| compound | symmetry | functional | remark | result |
|---|---|---|---|---|
| cubic K2LiCuF6 | Fm-3m, #225 | DFT-r2SCAN | - | site magnetic moment (max.) 1.22 Bohr magnetons; net magnetization 0.00 T; energy by which FM order is favored over the best competing order -5.6 meV per magnetic atom |
| EuPO3 | P-3m1 | r2SCAN+rVV10 | the magnetic order is undecided | site magnetic moment (max.) 6.81 Bohr magnetons; net magnetization 1.19 T; energy by which FM order is favored over the best competing order 0.0 meV per magnetic atom |
| tetragonal Fe2CoIr | P4/mmm, #123 | r2SCAN+rVV10 | - | site magnetic moment (max.) 3.31 Bohr magnetons; net magnetization 1.19 T; modulus of the electron spin polarization P(EF) 0.0 %; energy by which FM order is favored over the best competing order -14 meV per magnetic atom |
| monoclinic CsAgCoF5 | C2/c, #15 | DFT-r2SCAN | - | site magnetic moment (max.) 3.00 Bohr magnetons; net magnetization 0.00 T; energy by which FM order is favored over the best competing order -46 meV per magnetic atom |